Computed values

Formula	Space group	System	Method	Computed band-gap energy [eV]	expt.
Cs2CaO2	P-3m1	-	r2SCAN	1.78	-
MoRu5	P-62m, No. 189	-	OFR2	0.00	-
ordered Mg0.5Cd0.5S	P-4m2, No. 115	-	r2SCANh	3.23	-
Y3CuPd2In3	P-6, No. 174	-	PBEsol	0.00	-
NbSb2	Immm	-	LDA	0.00	-
MgHg5Se4Te2	P31m, No. 157	-	HSE06	0.33	-
beta-NaFeO2-type MgSiN2	-	-1.2% axial strain in the [100] direction	r2SCAN	4.82	unstrained MgSiN2 (Pna21): band gap = 5.6 eV (X-ray emission and absorption)
KVBr4Cl2	I-4m2, No. 119	-	PBEsol	0.47	-